DFT results

| formula | space group | case | method | remark | result |
|---|---|---|---|---|---|
| otherwise unpassivated Si(001)-(2×1) with Ge in the topmost layer | - | reaction PH2* → PH* + H* (decomposition of an adsorbed fragment; the group's H moves to a surface Ge atom that is two bonds from its site, and its P atom bonds to a surface Ge atom that is two bonds from its site) at the two atoms of one dimer (Ge-PH2 and Ge-H), 2.36 nm² simulation cell | transition-state theory on r2SCAN+rVV10 | this method missed its lab check on barriers; a spin crossing wasn't calculated; a state with two lone dangling bonds may have a lower, spin-polarized form | log10 of the rate constant of crossing the barrier in s⁻¹ (400 °C) 4.5; log10 of the rate constant of crossing the barrier in s⁻¹ (600 °C) 6.4; log10 of the rate constant of crossing the barrier in s⁻¹ (800 °C) 7.6; log10 of the rate constant of crossing the barrier in s⁻¹ (1000 °C) 8.4 |
| Σ31 (7-32)[11-2] symmetric tilt grain boundary in rock-salt TiN | - | - | r2SCAN | - | radius of the largest interstitial hole, to the nearest nucleus 2.04 Å |
| perovskite SrTiO3 with 3 Ba for Sr in 4 formula units | - | lowest arrangement found, (001) film clamped to the lattice of SrRuO3, space group P4mm | LDA | not checked against measurements; for one orientation of the dopants | strain energy relative to the stress-free cell 23.0 meV per formula unit; mean in-plane stress (positive if tensile) -4.6 GPa; imposed biaxial strain (positive if tensile) -1.54 % |
| amorphous ZrO$_2$ film on amorphous Al$_2$O$_3$ | - | O atom (bonded to 3 Zr at 2.09 to 2.20 Å; 3.2 Å from the defect's centre; 2.5 Å into the amorphous ZrO2 from the interface) at an O vacancy (charge +2; 0.3 Å into the amorphous Al2O3 from the interface) in a stack | PBEsol ΔSCF on HSE06 geometries | atoms' shifts narrowly missed their lab check; one small model of the interface; includes a wider rearrangement of the stack; atoms move off their sites; the defect has rebonded away from its first site | final-state (screening) part of the O 1s shift (relative to the mean line inside the amorphous ZrO2 without the defect) 0.00 eV |
| Al$_2$Ti | Cmmm | Ti vacancy defect, in the setting with a < b | PBEsol + dilute-defect thermodynamics | the same calculation in r2SCAN missed its lab check on diffusion in compounds | effective (Arrhenius) formation energy at 300 °C (stoichiometric crystal) 1.42 eV; effective (Arrhenius) formation energy at 300 °C (0.2 at.% excess Al) 0.68 eV; effective (Arrhenius) formation energy at 300 °C (0.2 at.% excess Ti) 2.17 eV |
| gas-phase reaction Mo(MeCp)(CO)2(NO) + Si(NH2)4 → Mo(NH2)(CO)2(NO) + Si(NH2)3(cyclo[C(CH3)CHCHCHCH]) | - | second reactant: a molecular model of an amino group; surface modeled: silicon nitride | r2SCAN-D4//ωB97X-D3(BJ) | not checked against measurements | reaction enthalpy at 298 K 257.8 kJ/mol |
| amorphous Al$_2$O$_3$ surface bearing 7.2 OH groups per nm² | - | reaction O-[C3H9Si]* + Mo(MeCp)(CO)2(NO) → O-Mo(CO)2(NO)* + [C3H9Si]MeCp (Mo(MeCp)(CO)2(NO) = dicarbonyl(methylcyclopentadienyl)(nitrosyl)molybdenum) at a full inhibitor layer of (dimethylamino)trimethylsilane (bound by SiMe3(NMe2) + H* → SiC3H9* + C2H7N; 2.7 per nm²), 1.11 nm² slab cell, gas phase at 10 Pa | transition-state theory on r2SCAN+rVV10 | not checked against measurements; one patch of a glass that a learned potential made; the slab has a lower form; with estimated vibrations | log10 of the prefactor of the reaction from the adsorbed state in s⁻¹ (250 °C) 11.3; log10 of the rate constant of the reaction from the adsorbed state in s⁻¹ (250 °C) -19.7 |
| gaseous Si(OMe)3(OiPr) | - | name: isopropoxytrimethoxysilane | binary-encounter-Bethe (BEB) theory on Hartree-Fock orbitals with an ωB97M-V threshold | not checked against measurements | electron-impact ionization rate coefficient (Maxwellian electrons, kT = 2 eV) 2.3e-16 m³/s; electron-impact ionization rate coefficient (Maxwellian electrons, kT = 3 eV) 2.5e-15 m³/s; electron-impact ionization rate coefficient (Maxwellian electrons, kT = 5 eV) 2.1e-14 m³/s; electron-impact ionization rate coefficient (Maxwellian electrons, kT = 10 eV) 1.3e-13 m³/s |
| clean tungsten (110) surface | - | reaction [CH3O3S]* + HfCp(NMe2)3 → NMe2* + [CH3O3S]Hf(C5H5)(NMe2)2* (HfCp(NMe2)3 = (cyclopentadienyl)tris(dimethylamido)hafnium) at a full inhibitor layer of methanesulfonic acid (bound by MeSO3H → CH3SO3* + ½ H2; 6.1 per nm²), 1.48 nm² slab cell, gas phase at 10 Pa | transition-state theory on r2SCAN+rVV10 | not checked against measurements; from a constrained structure, not a true saddle; the final products' energy is unknown; with estimated vibrations | log10 of the net rate per site in s⁻¹, ignoring competing reactions (150 °C) -109.3; log10 of the net rate per site in s⁻¹, ignoring competing reactions (250 °C) -89.8; log10 of the net rate per site in s⁻¹, ignoring competing reactions (350 °C) -76.5 |
| isolated Cu adatom on Cu(100) with 0.25 ML of W substituted into the surface layer | - | - | PBEsol | the added element's arrangement is assumed | distance to the nearest Cu atom (at its lowest site) 2.40 Å; height above the clean surface's outermost atom (at its lowest site) 1.51 Å; Bader charge (at its lowest site) -0.09 e; magnitude of its Hirshfeld spin moment (at its lowest site) 0.00 μB |
| amorphous InGaZnO$_4$ | - | O atom (neighbours Ga at 1.84 Å (which has 4 O), Zn at 1.93 Å (4 O), Zn at 2.05 Å (4 O), Zn at 2.27 Å (6 O)), quenched structure 7, no defects, broadening of 1 eV, energy axis shifted so the ZnO peak matches experiment | LAK with a full core hole on r2SCAN geometries | not checked against measurements; a learned potential made the glass | peak cross-section of the O K-edge absorption (1st of 3 peaks) 1.36 Mb; peak cross-section of the O K-edge absorption (2nd of 3 peaks) 0.87 Mb; peak cross-section of the O K-edge absorption (3rd of 3 peaks) 0.54 Mb |
| Cl_Ni substitutional defect at the coincidence-site interface of NiAl(110) and cubic (3C) SiC(111) with Si termination | - | most open Ni site substituted (one solute per 1.16 nm²), 10:14 commensurate cells, misorientation 10.9°, SiC strains 1.4% and -0.6% | r2SCAN | not checked against measurements; an idealized interface, with no sites tried inside the SiC; the solute relaxes over 1 Å off that site | segregation energy from a substitutional site in bulk NiAl (negative if bound) -2.23 eV |
| β-Si$_3$N$_4$ | - | Cr on the Si site, -2 charge state, spin-2, near-Cs symmetry | HSE06 | - | net spin on all the Cr atoms 3.50 electrons; net spin on all the N atoms 0.33 electrons; net spin on all the Si atoms 0.17 electrons |
| aqueous [Fe(CH2O2)(OH)(H2O)4]²⁺ | - | octahedral, sextet, ligand bound by 1 carboxyl O, protonated at carboxyl O; ligand, in any protonation state: formate | B3LYP-D4/C-PCM with no outer waters | - | O-H bond length of the most positive H 0.973 Å; zero-point energy 384.5 kJ/mol; coordination number of Fe 6 |
| c-Si | - | C interstitial paired with a substitutional C atom, charge 0, spin 1, about D2d symmetry, nucleus: Si with 4 Si at 2.35 Å, 3.43 Å from the atom with the most spin, mean of 8 alike | PBEsol on HSE06 geometries | - | net spin on the atom (in its Voronoi cell) 0.043 electrons |
| fluorinated wurtzite ZnO(0001), with 5.6 bridging F per nm² | - | surface F atom (bonded to 3 Zn; level with the surface's top heavy atom; one of 6 alike) | PBEsol ΔSCF on r2SCAN+rVV10 geometries | its lab check passed, but had no case like this; the slab has an unscreened polarization field | core-level F 1s binding energy (from the vacuum level, calibrated to one measured line) 689.44 eV |